Task: estimate the WC result for SrCaSnO₄ [Cmcm] (remark: doubtful: it includes the strain energy of another functional's geometry).
Answer: energy relative to the composition-weighted average of Sr₂SnO₄ and Ca₂SnO₄ in their I4/mmm forms 9.796 meV per atom